First-principles data

Ce substituting for La in LaRu4B4 in P42/n (1 in 4) was studied in optB88-vdW, where its density of states within about 0.4 eV of the Fermi level equals 0.607 states/eV per atom.
rhombohedral holmium oxyfluoride in R-3m was studied in HSE, where its calculated band gap equals 6.30 eV.